Computed values

When SiCl$_{2}$I_ad → SiClI_ad + Cl_ad on PtSi (011) (Si-terminated, axes b < a < c) is calculated with RPBE//rev-vdW-DF2 (remark: not checked against measurements), the reaction energy relative to isolated adsorbed species, without coadsorbate interactions is -0.20 eV. We ran optB88-vdW//r2SCAN+rVV10 on the reaction [C5H7O2]* + Ru(PhEt)(Et-chd) → [C5H7O2]Ru(PhEt)* + Et-chd (Ru(PhEt)(Et-chd) = (1-ethyl-1,4-cyclohexadiene)(ethylbenzene)ruthenium) at a full inhibitor layer of acetylacetone (enol) (bound by Hacac → C5H7O2* + ½ H2; 2.5 per nm²), less one molecule per cell, on bare (0001) face of ruthenium (slab cell with a surface area of 1.57 nm²) (remark: not checked against measurements; other bonds change too) and found that its reaction energy from the separated reactants to the separated products is -0.86 eV. We ran RPBE//rev-vdW-DF2 on the reaction MoON* → MoN* + O* on Mo/N-terminated β-Mo2N(001) (remark: this method puts whole depositions too far uphill) and found that its reaction energy relative to isolated adsorbed species, without coadsorbate interactions is 0.94 eV. When the decomposition of surface-bound CF$_{2}$O to surface-bound CFO and fluorine adatom on Ir(111) is calculated with r2SCAN+rVV10//rev-vdW-DF2 (remark: not checked against measurements), the reaction energy relative to isolated adsorbed species, without coadsorbate interactions is -0.59 eV. We ran rev-vdW-DF2 on H transfer from adsorbed CNH to the Ni/Si-terminated NiSi(010) surface (unit cell with b < a < c) to give CN* and H* (remark: not checked against measurements) and found that its reaction energy relative to isolated adsorbed species, without coadsorbate interactions is -0.14 eV. When Al(CH3)Cl2(ads) → AlCl2(ads) + CH3(ads) on Rh(111) is calculated with optB88-vdW//rev-vdW-DF2 (remark: this method puts whole depositions too far uphill), the reaction energy relative to isolated adsorbed species, without coadsorbate interactions is -0.01 eV. When the reaction CoCl2* + B* → CoCl* + BCl* on Co(0001) is calculated with RPBE//rev-vdW-DF2 (remark: this method puts whole depositions too far uphill), the reaction energy relative to isolated adsorbed species, without coadsorbate interactions is -0.78 eV. We ran ωB97M-V//r2SCAN+rVV10 with a CCSD(T) cluster correction on the reaction N-H* + N-Si(SiCl3)Cl2* → (N)2Si(SiCl3)Cl* + HCl (later ligand exchange; following N-H* + Si2Cl6 → N-Si(SiCl3)Cl2* + HCl; the grafted Si is bonded to one NH of the surface; SiCl3 = trichlorosilyl) on β-Si$_{3}$N$_{4}$(0001) with 6.0 surface NH$_{2}$ and 6.0 surface NH species per square nanometre (lateral cell area of 1.50 nm²) (remark: not checked against measurements; may be largely strain; other bonds change too) and found that its E$_{rxn}$ to fully separated products is 1.75 eV, its energy change of reaction up to the adsorbed products is 0.78 eV and its energy cost of desorbing the gaseous product from the surface is 0.97 eV. When CH$_{4}$* → CH$_{3}$* + H* on the Si-terminated tetragonal MoSi$_{2}$(112) surface is calculated with rev-vdW-DF2 (remark: not checked against measurements), the reaction energy relative to isolated adsorbed species, without coadsorbate interactions is -0.76 eV. When the reaction Ni(cyclo[CCHCHCHCH])(CH2CHCH2)* → Ni(CH2CHCH2)* + cyclo[CCHCHCHCH]* on Si-terminated NiSi2(111) is calculated with r2SCAN+rVV10//rev-vdW-DF2 (remark: this method puts whole depositions too far uphill), the reaction energy relative to isolated adsorbed species, without coadsorbate interactions is -0.46 eV. When the reaction HfCl4 → HfCl3* + Cl* at a full inhibitor layer of butanal (bound by butanal → C4H7O* + ½ H2; 5.9 per nm²) on bare Mo(110) (1.54 nm² cell) is calculated with optB88-vdW//r2SCAN+rVV10 (remark: not checked against measurements; a product has no bond to the surface, and might desorb; includes a rearrangement of the surface), the energy of the adsorbed products relative to the separated reactants is -1.02 eV. When dissociation of adsorbed CH$_{3}$F into adsorbed CH$_{3}$ and an adsorbed F atom on Al-terminated γ-TiAl(110) is calculated with r2SCAN+rVV10//rev-vdW-DF2 (remark: not checked against measurements; the slab's lower magnetic state isn't used), the reaction energy relative to isolated adsorbed species, without coadsorbate interactions is -1.72 eV. We ran optB88-vdW//r2SCAN+rVV10 on the reaction [C4H9S]* + MoCl5 → Cl* + [C4H9S]MoCl4 at a full inhibitor layer of butanethiol (bound by BuSH → C4H9S* + H*; 5.1 per nm²), less one molecule per cell, on bare C54 TiSi$_{2}$(001) surface (slab cell with a surface area of 1.57 nm²) (remark: not checked against measurements; the slab has a lower form) and found that its reaction energy from the separated reactants to the separated products is 0.44 eV. When the reaction SiH2OC(CH3)(CHC(CH3)(O))* → SiHOC(CH3)(CHC(CH3)(O))* + H* on Sc/Si-terminated ScSi(010) (axes c < a < b) is calculated with rev-vdW-DF2 (remark: not checked against measurements; the program warned about an electronic state), the reaction energy relative to isolated adsorbed species, without coadsorbate interactions is -0.30 eV. When the reaction [C5H13O2Si]* + Ru(PhEt)(Et-chd) → [C5H13O2Si]Ru(PhEt)* + Et-chd (Ru(PhEt)(Et-chd) = (1-ethyl-1,4-cyclohexadiene)(ethylbenzene)ruthenium) at a full inhibitor layer of trimethoxy(propyl)silane (bound by Si(nPr)(OMe)3 + H* → SiC5H13O2* + CH4O; 2.8 per nm²) on amorphous SiO2 with 4.1 OH per nm² (1.45 nm² cell) is calculated with r2SCAN+rVV10 (remark: not checked against measurements; one patch of a glass that a learned potential made; the slab has a lower form), the reaction energy from the separated reactants to the separated products is 2.53 eV. When the reaction SiI3OC(CH3)(CHC(CH3)(O))* → SiI2OC(CH3)(CHC(CH3)(O))* + I* on Co/Si-terminated CoSi(100) is calculated with RPBE//rev-vdW-DF2 (remark: not checked against measurements; a lower, chelated state may have been missed; an adsorbate has partly split), the reaction energy relative to isolated adsorbed species, without coadsorbate interactions is -1.59 eV.